DFT results

Compound	Space group	Method	Result
Mg5Ni6Al	Immm	r2SCAN meta-GGA	mean Bader charge (Mg) 1.56 e; mean Bader charge (Ni) -1.56 e; mean Bader charge (Al) 1.56 e
SrTe₂O₅	P2₁/c	r2SCAN meta-GGA	field gradient Vzz (Sr) 3.91 ×10²¹ V/m²; field gradient's asymmetry (Sr) 0.87; quadrupole coupling size (Sr) 28.9 MHz; highest NQR line (Sr) 4.50 MHz
RbScGeTe3	P21/m	r2SCAN+rVV10	electron density of states mass 1.3 m_e; effective density of conduction states at 300 K 3.9e+19 per cm³; distance to the next conduction band 0.24 eV; hole mass 1.2 m_e; hole density of states mass 3.2 m_e; effective density of valence states at 300 K 1.4e+20 per cm³
Na₂Ga₂SeS₂	C2/m	r2SCAN meta-GGA	energy above hull 3 meV/atom; cohesive energy 3.39 eV/atom; density 3.50 g/cm³